Fe3RhIr6 [P21/m] by DFT-r2SCAN → magnetization M 0.0 μ_B/atom